DFT results

formula; space group; system; theory; remark; electron band mass [m_e]; lab value
K3TeF; Pm-3m; -1.2% biaxial strain in the (001) plane; TASK; -; 0.46; -
Al3InB2N6; P3m1; -; LDA; -; 0.60; -
Rb12IClBr10; C2/m; at 3 GPa; AM05; -; 0.31; -
NbTaCu2S6; Pmc2_1; +1.6% uniaxial strain along [010], other dimensions held; PBE; -; 1.04; -
Al3P2As; P3m1; -; PBEsol; -; 0.32; -
NbTaNaKO6; Pmmm; -2.4% biaxial strain in the (100) plane, other dimensions held; PBEsol; -; 0.38; -
Zn6MgSe7; R3m; +0.8% biaxial strain in the (0001) plane; PBE; -; 0.10; -
SrKCO3F; P-6m2; +4.5% uniaxial strain along [0001]; LDA; -; 0.58; -
beta-silicon nitride; -; -0.75% biaxial strain in the (10-10) plane; GFN1-xTB (tight binding); -; 1.24; Si3N4 (amorphous): electron mass = 0.5 m_e (film, approximate value)
Ti2YKO6; Amm2; -; PBE; -; 1.77; -
2H-copper indium oxide; P6_3/mmc; +0.8% biaxial strain in the (11-20) plane; PBEsol; doubtful: the gap is so narrow that the bands may be inverted; 0.48; -
Sc4Al3N7; R-3m; -; PBEsol; -; 0.32; -